Task: estimate the HSE06 on r2SCAN geometries result for a Zn atom (bonded to 4 O; 3.65 Å from the defect) at an O vacancy holding two H (charge 0; as two H on metals; the missing O was bonded to 2 Ga and 1 Zn; nearest metals Zn at 1.7 Å, Ga at 2.0 Å, Ga at 2.7 Å, Zn at 2.8 Å and Zn at 3.5 Å) in amorphous InGaZnO4 with a low mass density of 5.24 g cm⁻³ (remark: such values missed their lab check; a learned potential made the glass; includes a lasting rearrangement of the glass).
Answer: quadrupole coupling C_Q of ⁶⁷Zn 35.3 MHz